Calculations on a sheet of ReNbS2Te2 (+1.2% biaxial strain in its plane) with GGA-PBE yield an elastic strain energy of 3.556 meV/atom and a mean in-plane 2D stress (positive = tensile) of 1.403 N/m.

Calculations on Na2 Nb1 O6 Ta1 [R3, No. 146] with GGA-PBE yield a calculated density of 5.628 g/cc, a mean nearest-neighbour (NN) spacing of 2.026 Å, a unit cell dimension a of 5.544 Å, a c-axis lattice parameter of 13.82 Å and an average distance from the Na site to its 6 nearest neighbors of 2.522 Å.

Calculations on Hf3AlC2 MAX phase [P63/mmc] with r2SCAN meta-GGA yield a bulk modulus of 164 GPa.

With GGA-PBEsol, we obtain for HfGeSi4O12 [C2] a volume of 14.1 Å^3/atom.

Calculations on In2O [Pn-3m] with GGA-PBEsol yield a mean nearest-neighbour (NN) spacing of 2.178 Å, a unit cell dimension a of 5.029 Å and an average distance from the In site to its 2 nearest neighbors of 2.178 Å.

Calculations on rocksalt germanium monoselenide with GGA-PBE yield a longitudinal sound velocity v$_l$ (polycrystalline) of 4.624 km s⁻¹, a transverse acoustic velocity v$_T$ in polycrystalline form of 2.851 km s⁻¹ and a Debye characteristic temperature from elastic data of 331.2 K.

With PET-OMat-S (machine-learned potential), we obtain for Co1 Ge1 Ni1 Si1 [Pmm2, No. 25] (+1.6% uniaxial strain parallel to [001]) (remark: doubtful: it relaxed to a cell whose proportions differ from the given one's by over 8%) a volume of 12.3 Å^3/atom.

Calculations on In1 Li1 O1 [P4/mmm, No. 123] (at 2.5 GPa) with GGA-PBEsol yield a volumetric strain of -3.150 %.

With GGA-PBE, we obtain for zircon-type calcium chromate (biaxially strained by -0.75% in the (001) plane) a unit cell dimension a of 7.282 Å, a c-axis lattice parameter of 6.340 Å, a calculated density of 3.083 g/cc, a mean nearest-neighbour (NN) spacing of 1.780 Å, a shortest center-to-vertex distance in the Cr coordination polyhedron of 1.656 Å and a longest Cr bond length in the first coordination shell of 1.656 Å. Measurements on unstrained CaCrO4 (chromatite, I41/amd) find a = 7.242, c = 6.29 Å and a density of 3.142 g/cm³ (X-ray density from cell).

With GGA-PBEsol, we obtain for N2 Nb1 Ta1 [P-6, No. 174] a DOS within ~0.4 eV of E$_F$ of 0.128 states/eV per atom, a shear modulus (VRH average) of 187.7 GPa, a Young's modulus (Voigt–Reuss–Hill average) of 470.3 GPa, a C$_{11}$ of 535.4 GPa, a C$_{12}$ of 219.1 GPa and a C$_{13}$ of 165.7 GPa.

Calculations on sodium ferrite [C2/m, No. 12] with GGA-PBE yield a unit cell dimension a of 5.374 Å, a lattice parameter b of 3.013 Å, a c-axis lattice parameter of 5.664 Å, a calculated density of 4.238 g/cc, a mean nearest-neighbour (NN) spacing of 2.129 Å and a β angle of the conventional unit cell of 108.7 °. Measurements on NaFeO2 (phase not stated) find a density of 4.05 g/cm³.

With GGA-PBEsol, we obtain for CdPbAs2 [P-4m2] (at 2 GPa) a volume of 28.3 Å^3/atom.